First-principles data

amorphous InGaZnO4 of low density (5.24 g/cm³), O atom (bonded to 2 In, 1 Ga and 1 Zn; to 1 In, 1 Ga and 1 Zn without the defect; 3.97 Å from the defect) at an O vacancy (charge 0; the missing O was bonded to 2 In and 2 Zn; nearest metals In at 2.1 Å, In at 2.1 Å, Zn at 2.5 Å, Zn at 2.6 Å and Ga at 3.7 Å)
functional: r²SCAN
remark: not checked against measurements; a learned potential made the glass; includes a lasting rearrangement of the glass; with the core hole its sign may differ
initial-state chemical shift of the O 1s binding energy from its mean in the defect-free film: 0.40 eV
O 1s BE shift (initial state only, same atom, defective minus pristine): 0.23 eV